Simulation summary

slab of Si0.5Ge0.5(100) with OH and H bonded to the Si and Ge atoms of each dimer, respectively, on alternating sides of the row, etch step (*Ge)(*GeH)(*Si)Si(OH) + HCl(g) → (*Ge)(*GeH)SiCl(OH) + *SiH (HCl breaking the Si-Si back bond), initial d(Si–O) = 1.66 Å, d(Si–Si) = 2.36 Å, d(Si–Ge) = 2.40 and 2.47 Å at the reacting Si, 2.36 Å bond cleaved, 1.22 nm² supercell / r²SCAN+rVV10 (remark: one random arrangement of the alloy) / change in surface-normal dipole per cell at the TS vs. the pre-reaction surface (outward positive): -0.45 e Å / Hirshfeld charge at the saddle point on the Cl atom taking part in the reaction: -0.17 e / Hirshfeld charge at the saddle point on the H atom taking part in the reaction: -0.01 e / outward dipole moment of the cell with the products adsorbed, relative to the unreacted surface: -0.27 e Å
(111)-oriented silicon in which every top surface atom carries one H atom, etch step (*Si)3Si• + Br2(g) → (*Si)3SiBr + Br(g) (the dangling bond taking Br from Br2), in-plane cell area of 1.15 nm² / r²SCAN+rVV10 / outward surface dipole change per cell from before to after the step, with any gas-phase product removed: -0.11 e Å